harmonic transition-state theory on r²SCAN+rVV10//rev-vdW-DF2 predicts that the decomposition of the RuI adsorbate to Ru and I adatoms on ruthenium (0001) (remark: the same calculation in rev-vdW-DF2 missed its lab check on barriers; an earlier saddle may be higher) has a log10 of the site-normalized backward rate constant in s⁻¹ at unit coverages, 300 °C of 7.7.